LDA run on B2 ruthenium aluminide (space group #221) (remark: without LO-TO splitting) finished: highest zone-center phonon frequency = 326 cm⁻¹
PET-OMat-S+D3(BJ) (machine-learned potential) run on SeTe3Zn4 (space group #215) (remark: without LO-TO splitting) finished: highest zone-center phonon frequency = 192 cm⁻¹